| formula | symmetry | case | functional | remark | result |
|---|---|---|---|---|---|
| cubic Ga3Mg | Pm-3m, no. 221 | (111) surface, 11.9 Å film | WC | doubtful: it includes the strain energy of another functional's geometry | surface energy σ 0.58 J m⁻² |
| Ti3FeRu5Si3 | Imm2 | - | SevenNet-l3i5 (machine-learned potential) | - | K_0 260 GPa |